DFT results

Hf4BN3 (Pm-3m), neutral B vacancy, 32-atom cell | HSE12s | average DOS within approximately ±0.4 eV of the Fermi level 0.245 states/eV per atom
chalcopyrite GaAlAs2 (I-42d), (110) surface, 14.0 Å film | r2SCAN+SOC (remark: doubtful: it includes the strain energy of another functional's geometry) | γ_surf 0.80 J m⁻²
RuTlTeO6 (P312) | GGA-PBEsol | formation enthalpy -0.95 eV/atom
In2Ga2AsSb3 (Amm2) | r2SCAN+D3(BJ)-ATM | formation enthalpy -0.22 eV/atom
Sc9HfAl2 (P4/mmm), neutral aluminum-site vacancy, relative to the pure elements, supercell of 24 atoms | GGA-PBEsol | formation energy 3.38 eV
NbCoAl (Pnma) | HSEsol | average DOS within approximately ±0.4 eV of the Fermi level 0.590 states/eV per atom
Ag6AsPSe8 (Pm) | HSE (remark: doubtful: it includes the strain energy of another functional's geometry) | E_mix (ref. Ag3PSe4 and Ag3AsSe4, both Pmn21) 0.497 meV per atom
AgBS2(0 0 1) surface (C2/c), 9.2-Å-thick slab | r²SCAN | theoretical bandgap 2.04 eV
BaMgS2(1 0 0) surface (Pnma), 3.6-Å-thick slab | r²SCAN | γ_surf 0.60 J m⁻²
YHBrI (P-6m2), hafnium on the yttrium site (site 2 of 2), substitution level 1/8 | r2SCAN+D3(BJ) | substitution energy 3.35 eV
HfIr5Al4(1 1 0) surface (P4/mmm), 6.3-Å-thick slab | BEEF-vdW (remark: doubtful: it includes the strain energy of another functional's geometry) | γ_surf 2.22 J m⁻²
WMo3Se6Te2 (Pm), neutral Se vacancy (site 4 of 6), 24-atom cell | HSE | theoretical largest energy gap near the Fermi level 0.496 eV | theoretical energy separation between the highest filled and lowest empty states 0.496 eV
RbCo3O6(0 1 0) surface (C2/m), 16.8-Å-thick slab | r²SCAN | net magnetization 0.30 μB per atom
YGa6(1 0 1) surface (P4/nbm), 4.6-Å-thick slab | LDA (remark: doubtful: it includes the strain energy of another functional's geometry) | γ_surf 1.06 J m⁻²
WRuCu2Al6 (Amm2), neutral ruthenium antisite on the aluminum site (site 3 of 6), 30 atoms per supercell | optB88-vdW | average DOS within approximately ±0.4 eV of the Fermi level 0.419 states/eV per atom
ScPd2Cu(1 0 0) surface (I4/mmm), 10.1-Å-thick slab | LDA | average DOS within approximately ±0.2 eV of the Fermi level 0.451 states/eV per atom